First-principles data

With derived from a search for surface states (r²SCAN), we obtain for MoW₃Ga₂Cu₂O₁₆ (#1) (remark: may differ on a face or cut of like energy; a learned potential puts a cut that couldn't be used 0.27 J/m² lower) a bulk bandgap retention at the surface with a semilocal functional of 100 %.
With derived from a search for surface states (r²SCAN), we obtain for Al3Si2As3 (Pmn21) a bulk bandgap retention at the surface with a semilocal functional of 80 %.